Calculated properties

PdSe [#164]
functional: DFT-PBEsol
electronic density of states near the Fermi level (within about 0.4 eV): 0.524 states/eV per atom

Al6As5P(010) surface [#8], 6.0 Å thick
functional: PBE+D3(BJ)
remark: doubtful: it includes the strain energy of another functional's geometry
surface energy per unit area: 1.03 J/m^2

VAsBr [P3m1]
functional: PBE+D2
magnetic moment per atom: 0.25 μB/atom

KLaTiO4(100) surface [#129], 9.5 Å thick
functional: DFT-PBEsol
surface energy per unit area: 0.87 J/m^2

TiAu4 [#12], copper incorporated on the gold sublattice, on 1 of 24 sublattice sites
functional: DFT-PBEsol
remark: doubtful
electronic density of states near the Fermi level (within about 0.4 eV): 0.483 states/eV per atom

V3CrO8 [#65], scandium incorporated on the vanadium sublattice (site 2 of 2), on 1 of 6 sublattice sites
functional: DFT-PBEsol
a: 6.368 angstrom
b lattice parameter: 6.459 angstrom
unit-cell parameter c: 5.711 angstrom
average distance from the impurity site to the 6 nearest atoms: 2.066 angstrom
relative variation of the volume per atom: 2.421 %

GaAlO3(11-20) surface [#148], 7.3 Å thick
functional: DFT-PBEsol
E_vac − E_CBM: 4.72 eV

B2 CoAl(110) surface [#221], 9.9 Å thick
functional: EAM (force field)
surface energy per unit area: 2.84 J/m^2

Y2C, slab model of the (11-20) surface, ca. 7 Å thick, outermost yttrium exchanged for lutetium
functional: DFT-PBE
electronic density of states near the Fermi level (within about 0.2 eV): 0.801 states/eV per atom

TaW(010) surface [#65], 6.9 Å thick
functional: DFT-PBE
electronic density of states near the Fermi level (within about 0.2 eV): 0.941 states/eV per atom

Ga3SbAs2 [#156], germanium incorporated on the antimony sublattice (site 1 of 2), x_Ge = 12.5%
functional: PBE+D3
remark: doubtful
total magnetic moment per cell: 0.000 μ_B
largest on-site spin moment: 0.000 μ_B

LiNbO3-type MgSiO3, neutral magnesium vacancy, 40-atom host supercell, chemical potentials taken from the elemental phases
functional: DFT-PBEsol
E_form: 8.26 eV

HfSnO4(101) surface [#141], 9.7 Å thick
functional: vdW-DF-cx
E_vac − E_CBM: 4.58 eV

Mo3Se2S4 [#1], 2D slab, 1 monolayer
functional: SevenNet-l3i5+D3(BJ) (machine-learned potential)
cleavage energy Ecl: 0.52 J/m^2

MnO [#166], neutral native oxygen interstitial, biaxial ε∥ = +4.5% on (0001), 32 atoms/cell
functional: DFT-PBE
largest displacement of a host atom: 0.725 angstrom

FeCo2Pt3(010) surface [#12], 5.7 Å thick
functional: WC
work function: 4.90 eV